Task: estimate the DFT-HSE06 result for a (10-10)-oriented surface of hexagonal MgYRh (space group P-62m, hexagonal) (12.5 Å film).
Answer: near-Fermi-level density of states (DOS, window half-width ≈ 0.2 eV) 0.344 states/eV per atom